the study of a defect (r2SCAN+rVV10, against HSE06's band edges) gives the H interstitial (H_{i}) in monoclinic Zr2O2SeS (P2_1, No. 4) a defect formation energy (DFE) with E_F at the center of the band gap, under defect-favoring growth conditions of 1.44 eV.
the study of a defect (r2SCAN+rVV10, against HSE06's band edges) predicts that interstitial H in Ag4Ga3AlTe8 (P-4) has a defect formation energy (DFE) with E_F at the center of the band gap, under defect-favoring growth conditions of 1.89 eV.
the study of a defect (r2SCAN, against HSE06's band edges) gives the H interstitial (H_{i}) in triclinic HgBe7Te8 (P1, No. 1) a defect formation energy (DFE) with E_F at the center of the band gap, under defect-favoring growth conditions of 1.54 eV.
the study of a defect (r2SCAN+rVV10, against HSE06's band edges, with one trapped carrier's self-interaction removed) predicts that a Pb substitutional on Bi (Pb_{Bi}) in orthorhombic La3Bi5O8I4Cl4 (Pmm2, No. 25) has a defect formation energy (DFE) with E_F at the center of the band gap, under defect-favoring growth conditions of 0.48 eV.
the study of a defect (r2SCAN, against HSE06's band edges, with one trapped carrier's self-interaction removed) gives Li on Ca's site in Na3Ca12Bi4Se3Br9 (Pm-3n) a defect formation energy (DFE) with E_F at the center of the band gap, under defect-favoring growth conditions of 0.42 eV.
the study of a defect (r2SCAN+rVV10, against HSE06's band edges) predicts that interstitial Ni in Sb2O3 (Pnma) has a defect formation energy (DFE) with E_F at the center of the band gap, under defect-favoring growth conditions of 1.62 eV and a formation energy of interstitial Ni at mid-gap, referenced to elemental Ni of 1.22 eV.
the study of a defect (r2SCAN+rVV10, against HSE06's band edges) predicts that the H interstitial (H_{i}) in orthorhombic InCl (Cmcm, No. 63) has a defect formation energy (DFE) with E_F at the center of the band gap, under defect-favoring growth conditions of 1.38 eV.
the study of a defect (r2SCAN, against HSE06's band edges, with one trapped carrier's self-interaction removed) gives P on S's site in RbZn3GaS5 (C2/c) a defect formation energy (DFE) with E_F at the center of the band gap, under defect-favoring growth conditions of 1.09 eV.
the study of a defect (r2SCAN+rVV10, against HSE06's band edges) predicts that the H interstitial (H_{i}) in monoclinic LiAgSiTe3 (Cc, No. 9) has a defect formation energy (DFE) with E_F at the center of the band gap, under defect-favoring growth conditions of 0.95 eV.
the study of a defect (r2SCAN, against HSE06's band edges) predicts that a Ca substitutional on Nd (Ca_{Nd}) in trigonal BaNd2Ir2H12Te (P-3m1, No. 164) has a defect formation energy (DFE) with E_F at the center of the band gap, under defect-favoring growth conditions of 1.02 eV.
the study of a defect (r2SCAN, against HSE06's band edges) gives the H interstitial (H_{i}) in wurtz-stannite Cu2ZnSiS4 a defect formation energy (DFE) with E_F at the center of the band gap, under defect-favoring growth conditions of 1.94 eV.
the study of a defect (r2SCAN+rVV10, against HSE06's band edges, with one trapped carrier's self-interaction removed) predicts that Ge on As's site in Al3AsS3 (C2221) has a defect formation energy (DFE) with E_F at the center of the band gap, under defect-favoring growth conditions of 1.15 eV.
the study of a defect (r2SCAN, against HSE06's band edges, with one trapped carrier's self-interaction removed) predicts that Ca on La's site in SrLa2TaS6Cl (P21) has a defect formation energy (DFE) with E_F at the center of the band gap, under defect-favoring growth conditions of 0.70 eV.
the study of a defect (r2SCAN+rVV10, against HSE06's band edges) predicts that the H interstitial (H_{i}) in tetragonal K2Na3In4I9 (I4/mmm, No. 139) has a defect formation energy (DFE) with E_F at the center of the band gap, under defect-favoring growth conditions of 1.33 eV.
the study of a defect (r2SCAN+rVV10, against HSE06's band edges) predicts that interstitial H in AlSiTe3 (P-31m) has a defect formation energy (DFE) with E_F at the center of the band gap, under defect-favoring growth conditions of 1.61 eV.
the study of a defect (r2SCAN, against HSE06's band edges) gives a F substitutional on N (F_{N}) in hexagonal Mg3Al2N4 (P6_3/mmc, No. 194) a defect formation energy (DFE) with E_F at the center of the band gap, under defect-favoring growth conditions of 0.14 eV.
the study of a defect (r2SCAN, against HSE06's band edges) gives a Si substitutional on Al (Si_{Al}) in orthorhombic YAlO3 a defect formation energy (DFE) with E_F at the center of the band gap, under defect-favoring growth conditions of 0.65 eV.
the study of a defect (r2SCAN, against HSE06's band edges) gives a N substitutional on O (N_{O}) in hexagonal SrO (P6_3/mmc, No. 194) a defect formation energy (DFE) with E_F at the center of the band gap, under defect-favoring growth conditions of 1.25 eV.
the study of a defect (r2SCAN, against HSE06's band edges) predicts that a Fe substitutional on Al (Fe_{Al}) in monoclinic CuZnAl2GeSi2BN8 (P2, No. 3) has a defect formation energy (DFE) with E_F at the center of the band gap, under defect-favoring growth conditions of 0.29 eV.
the study of a defect (r2SCAN, against HSE06's band edges) gives the H interstitial (H_{i}) in hexagonal LiBC (P6_3/mmc, No. 194) a defect formation energy (DFE) with E_F at the center of the band gap, under defect-favoring growth conditions of 1.90 eV.
the study of a defect (r2SCAN, against HSE06's band edges, with one trapped carrier's self-interaction removed) predicts that interstitial K in MoPo2O7 (P21/c) has a defect formation energy (DFE) with E_F at the center of the band gap, under defect-favoring growth conditions of 2.12 eV and a formation energy of interstitial K at mid-gap, referenced to elemental K of -1.59 eV.
the study of a defect (r2SCAN+rVV10, against HSE06's band edges) predicts that a Sb substitutional on Te (Sb_{Te}) in monoclinic GaAl2Te3 (C2/m, No. 12) has a defect formation energy (DFE) with E_F at the center of the band gap, under defect-favoring growth conditions of 0.42 eV.
the study of a defect (r2SCAN+rVV10, against HSE06's band edges) gives a P substitutional on S (P_{S}) in triclinic (As4S5)(S8)3 (P1, No. 1) a defect formation energy (DFE) with E_F at the center of the band gap, under defect-favoring growth conditions of 1.68 eV.
the study of a defect (r2SCAN+rVV10, against HSE06's band edges, with one trapped carrier's self-interaction removed) predicts that an As substitutional on Se (As_{Se}) in monoclinic PdSe2O5 (C2/c, No. 15) has a defect formation energy (DFE) with E_F at the center of the band gap, under defect-favoring growth conditions of 1.10 eV.
the study of a defect (r2SCAN+rVV10, against HSE06's band edges) predicts that the H interstitial (H_{i}) in orthorhombic NaMgB13C (Ima2, No. 46) has a defect formation energy (DFE) with E_F at the center of the band gap, under defect-favoring growth conditions of 1.04 eV and a formation energy of H_i⁺ at the VBM of -0.31 eV.
the study of a defect (r2SCAN, against HSE06's band edges) predicts that the H interstitial (H_{i}) in hexagonal ZnBe3Te4 (P6_3mc, No. 186) has a defect formation energy (DFE) with E_F at the center of the band gap, under defect-favoring growth conditions of 1.60 eV.
the study of a defect (r2SCAN, against HSE06's band edges) gives the H interstitial (H_{i}) in cubic TlAt (Fm-3m, No. 225) a defect formation energy (DFE) with E_F at the center of the band gap, under defect-favoring growth conditions of 2.12 eV.
the study of a defect (r2SCAN, against HSE06's band edges) predicts that O vacancy in Sr2AlSbO6 (Fm-3m) has a defect formation energy (DFE) with E_F at the center of the band gap, under defect-favoring growth conditions of 1.13 eV.
the study of a defect (r2SCAN+rVV10, against HSE06's band edges) predicts that the H interstitial (H_{i}) in orthorhombic Sb2Se3 (Pnma, No. 62) has a defect formation energy (DFE) with E_F at the center of the band gap, under defect-favoring growth conditions of 1.07 eV.
the study of a defect (r2SCAN, against HSE06's band edges) predicts that Ni on Ge's site in ZnAl2GeN4 (I-42m) has a defect formation energy (DFE) with E_F at the center of the band gap, under defect-favoring growth conditions of 4.50 eV.
the study of a defect (r2SCAN, against HSE06's band edges, with one trapped carrier's self-interaction removed) gives a Se substitutional on Br (Se_{Br}) in orthorhombic LiCdTeBr (Pmn2_1, No. 31) a defect formation energy (DFE) with E_F at the center of the band gap, under defect-favoring growth conditions of -0.11 eV.
the study of a defect (r2SCAN, against HSE06's band edges) predicts that the H interstitial (H_{i}) in monoclinic Mg13TeS12 (C2/m, No. 12) has a defect formation energy (DFE) with E_F at the center of the band gap, under defect-favoring growth conditions of 1.75 eV.